First-principles data

r2SCAN+D3(BJ) gives a neutral vacancy on the scandium sublattice (site 1 of 3) in scandium sulfide (Sc5S7) (C2/m) (Sc-rich case, periodic cell with 36 atoms) a defect formation enthalpy ΔHf of 4.35 eV. HSE06 gives the (110) surface of IrPdCuGa (F-43m) (6.3 Å film) (remark: doubtful: it includes the strain energy of another functional's geometry) a surface energy of 1.76 J/m^2. HSE06 predicts that the (100) surface of CoVO4 (C2/m) (16.6 Å film) has an ionization potential (IP) of 9.54 eV. GAM predicts that a zirconium atom occupying a scandium lattice site in strontium scandium antimonide (SrScSb) (I4/mmm) (1-in-10 replacement) has a near-Fermi-level density of states (DOS, window half-width ≈ 0.4 eV) of 1.113 states/eV per atom. r2SCAN gives B1 CdSe a near-Fermi-level density of states (DOS, window half-width ≈ 0.4 eV) of 0.266 states/eV per atom. HSE06 gives the (010) facet of strontium copper manganese selenide (SrCuMnSe3) (P2_1/m) (3.9 Å thick) an ionization potential (IP) of 5.23 eV. PBEsol gives Mn2IrCo2PdGa2 (P-4m2) a near-Fermi-level density of states (DOS, window half-width ≈ 0.4 eV) of 0.470 states/eV per atom, a spin polarisation near the Fermi level of 40.42 % and a maximum atom-resolved spin moment of 3.168 μB. r2SCAN predicts that the (010) facet of barium molybdenum oxide (Ba3MoO6) (C2/m) (12.1 Å thick) (remark: doubtful: the cells may differ in a second way, such as a distortion that only some of them made, so their differences needn't come from the stated change) has a surface energy of 0.62 J/m^2. mBEEF predicts that substitutional chromium (12-fold site) in A15 W (1-in-32 replacement) has a near-Fermi-level density of states (DOS, window half-width ≈ 0.4 eV) of 0.440 states/eV per atom. HISS gives a (11-20) film of HgSnBi2 (about 9 Å thick ({110} on the underlying cubic axes), with Cd for the outermost Hg) a calculated bandgap of 0.00 eV. SCAN gives a neutral O vacancy (next to 1 Mn, 1 Sb and 1 Sn) in MnSn2SbO8 (Cmmm) (24-atom cell, from the pure elements) (remark: doubtful: it includes the strain energy of another functional's geometry) a defect formation enthalpy ΔHf of 3.68 eV. PBEsol predicts that a neutral lithium antisite on the sodium site in sodium lithium rhodium hydride (Na2LiRhH6) (P-3m1) (60-atom supercell, referenced to the pure elements) has a defect formation enthalpy ΔHf of -0.09 eV.